Computed values

1. FeCo2ZnC (C2/m): r2SCAN meta-GGA per-atom electron population of the occupied C(2p) states 3.6, centroid of the occupied C 2p PDOS (E_F = 0) -5.67 eV
2. K4SnSiSe6 (P1): r2SCAN+rVV10 splitting of the top two valence bands 0.02 eV
3. Bi3NF6 (Pbcm): r2SCAN+SOC spin splitting ΔE_VB 0.00 meV, spin-splitting parameter α of the valence band 0.00 eV Å, energy separation of the spin-split conduction bands 0.00 meV, conduction-band spin-splitting constant α 0.00 eV Å
4. NaAlAs2O7 (P2_1/c): r2SCAN shifted to the HSE06 gap refractive index at 589 nm in a direction 6° from the a axis 1.72, b-axis refractive index at 589 nm 1.73, 589 nm index of refraction with vibration direction nearly normal to (001) 1.73
5. TiCrAlC (P6_3mc): r2SCAN meta-GGA E_f -0.4 eV per atom
6. C8H24N4P4 (I41/a): r2SCAN+rVV10 mean Bader effective charge Q_B of C -0.72 e, mean Bader effective charge Q_B of H 0.04 e, mean Bader effective charge Q_B of P 3.37 e, mean Bader effective charge Q_B of N -2.20 e
7. GdRuGe (Pnma): r2SCAN meta-GGA net magnetization 2.4 Bohr magnetons per atom
8. Pr21Fe8C12Bi7 (Fm-3m): r2SCAN meta-GGA partial DOS of Pr 5d states at E_F per eV and Pr atom 0.59, partial DOS of Fe 3d states at E_F per eV and Fe atom 0.49, partial DOS of C 2p states at E_F per eV and C atom 0.094, partial DOS of Bi 6s states at E_F per eV and Bi atom 0.003, partial DOS of Bi 6p states at E_F per eV and Bi atom 0.081
9. FeCo5Al4 (P4/mmm): r2SCAN meta-GGA d ln μ/d ln V of the magnetic moment μ 1.13, bulk modulus (K) 190 GPa
10. ZrNiH (Cmcm): r2SCAN meta-GGA worst-axis resistivity scaling figure of merit ρ_0 × λ 32.1 ×10⁻¹⁶ Ω m²
11. Li2Sr2AsP (P-6m2): r2SCAN meta-GGA n-type DOS effective mass 1.4 m₀, conduction band effective density of states N_c at 300 K 4e+19 per cm³, energy separation to the next conduction band 0.31 eV, hole effective mass m_p* 0.53 m₀, m*_DOS,h 0.86 m₀, effective density of states for holes at T = 300 K 2e+19 per cm³
12. Ba3Fe2O5Te (P4/mmm): r2SCAN meta-GGA Fe-site μ_spin magnitude (incl. SOC) 3.58 μB